DFT-LDA gives Cu₂Ni₃Sn₂ (space group Cm, monoclinic) a density of states within about 0.2 eV of the Fermi energy of 0.623 states/eV per atom.
DFT-LDA gives TaWCrP₃ (space group P3m1, trigonal) (in the TaWMoP₃ lattice) a density of states within about 0.2 eV of the Fermi energy of 0.603 states/eV per atom.
DFT (PBE) gives Mn₂AlGa₂ (space group Cmmm, orthorhombic) a density of states within about 0.2 eV of the Fermi energy of 0.609 states/eV per atom, a near-EF spin polarization of -27.00 % and a highest spin moment of any atom of 2.632 μ_B.
DFT-LDA gives TaTiSi₂ (space group Cmmm, orthorhombic) (in the ZrTiSi₂ lattice) a density of states within about 0.2 eV of the Fermi energy of 0.597 states/eV per atom.
DFT (PBE) gives TiSi (titanium monosilicide) (space group Cmmm, orthorhombic) (uniaxial strain ∥ [001]: -2.4%) a density of states within about 0.2 eV of the Fermi energy of 0.621 states/eV per atom, a Fermi-surface average of vF of 4.303 10⁵ m/s, a ΔE vs. the undeformed cell of 4.365 meV atom⁻¹ and a uniaxial stress (tension positive) of -3.870 GPa.
DFT (PBE) predicts that CoCuAl (space group Imma, orthorhombic) (at 4 gigapascals) has a density of states within about 0.2 eV of the Fermi energy of 0.573 states/eV per atom, a near-EF spin polarization of -26.25 % and a highest spin moment of any atom of 0.934 μ_B.
rev-vdW-DF2 predicts that La₃Tl (space group Pm3̄m, cubic) (ε_biax = +1.2% in the (001) plane) has a density of states within about 0.2 eV of the Fermi energy of 1.313 states/eV per atom and a Fermi-surface average of vF of 2.917 10⁵ m/s.
vdW-DF-C09 gives BaPbNb₂O₆ (space group P4/mmm, tetragonal) a density of states within about 0.2 eV of the Fermi energy of 0.292 states/eV per atom.
optB88-vdW predicts that Sb₃GaAs₄ (space group P3m1, trigonal) has a density of states within about 0.2 eV of the Fermi energy of 0.290 states/eV per atom.
MS2 predicts that NbMo (space group Pm3̄m, cubic) has a density of states within about 0.2 eV of the Fermi energy of 0.583 states/eV per atom, a Fermi-surface average of vF of 8.409 10⁵ m/s, a free-carrier plasma energy averaged over all directions of 8.276 eV and an orientation-averaged ρλ product of 6.440 10⁻¹⁶ Ω m².
DFT (PBEsol) gives Ti₂NbAl₅ (space group Pmm2, orthorhombic) (ε_biax = -3% in the (100) plane) a density of states within about 0.2 eV of the Fermi energy of 0.478 states/eV per atom.
WC+U gives cubic Laves phase SrPd2 (space group Fd-3m) a density of states within about 0.2 eV of the Fermi energy of 0.469 states/eV per atom.